{"formula": "ErPdSb", "sg": "F-43m", "xc": "MS-B86bl", "formation energy [eV per atom]": -1.20}
{"formula": "SrCo2SiGe", "sg": "#107", "case": "on the lattice of SrRh2SiGe", "xc": "GGA-PBEsol", "calculated band gap [eV]": 0.00}
{"formula": "ordered Ba0.5Sr0.5Se0.75Te0.25", "sg": "#139", "case": "at 2 GPa", "xc": "TM", "hole mass (harmonic mean over directions) [m_e]": 0.426}
{"formula": "Na2TlCl5", "sg": "I4mm", "xc": "GGA-PBEsol", "extinction coefficient at 193 nm": 0.159}
{"formula": "TiZnAu", "sg": "#107", "xc": "GGA-PBEsol", "density of states within about 0.2 eV of the Fermi level [states/eV per atom]": 0.814, "mean Fermi velocity [10⁵ m/s]": 3.793, "spin polarisation near the Fermi level [%]": -18.11, "largest spin moment on one atom [μB]": 0.406}
{"formula": "Cs4Ca4AsPSb2", "sg": "Aem2", "case": "at 1.5 GPa", "xc": "GGA-PBEsol", "volume [Å³ per atom]": 36.0}
{"formula": "KRuBi2O6", "sg": "R3", "xc": "GGA-PBEsol", "formation energy [eV per atom]": -1.23}
{"formula": "Cu2Ni3Sn2", "sg": "#8", "xc": "HSE", "calculated band gap [eV]": 0.00}
{"formula": "Mn2Pd4InSn", "sg": "R-3m", "case": "spins alternating (10-10) planes", "xc": "GGA-PBEsol", "density of states within about 0.4 eV of the Fermi level [states/eV per atom]": 0.539, "largest spin moment on one atom [μB]": 3.870, "energy relative to the ferromagnetic start [meV per Mn atom]": 54.88}
{"formula": "CrGa2Bi2", "sg": "#72", "xc": "PBEsol+DMFT", "largest lasting moment of a d shell in the paramagnet [μB]": 2.279, "largest instantaneous moment of a d shell [μB]": 2.875}
{"formula": "GdNbO4", "sg": "#15", "case": "+3% biaxial strain in the (001) plane", "xc": "r²SCAN", "magnetic moment [μB per atom]": 1.17}
{"formula": "MgBeSe2", "sg": "#156", "xc": "GGA-PBEsol", "lowest optical phonon at the zone centre (negative if imaginary) [cm⁻¹]": 66.87, "mean electronic relative permittivity": 5.529, "long-wavelength refractive index (mean over directions)": 2.351, "birefringence (extraordinary less ordinary index)": 0.019}